Calculated properties

compound & space group & system & theory & remark & result \\
\hline
beta-Ga2O3 & - & point defect Ni_{Ga}, charge 0, spin 1/2, on the Ga site with 6 O at a mean 2.00 Å, about C1 symmetry, nucleus: Ni with 6 O at 1.89 to 2.12 Å, part of the defect and with the most spin & PBEsol on HSE06 geometries & not checked against measurements & quadrupole coupling eQVzz/h of ⁶¹Ni -43.8 MHz \\
monoclinic HfO2 & P21/c, monoclinic & point defect Ni_{Hf}, charge +2, spin 1, about C1 symmetry, nucleus: Ni with 6 O at 1.84 to 2.01 Å, part of the defect, 1.94 Å from the atom with the most spin & HSE06 & not checked against measurements; a lower, rearranged state exists & quadrupole coupling eQVzz/h of ⁶¹Ni 14.9 MHz; field-gradient asymmetry η 0.77 \\
Si & - & point defect Ni_{Si}, charge -2, spin 1, about C3v symmetry, nucleus: Ni with 4 Si at 2.25 to 2.26 Å, part of the defect and with the most spin & DD-PBE0 on HSE06 geometries & not checked against measurements & quadrupole coupling eQVzz/h of ⁶¹Ni -34.1 MHz \\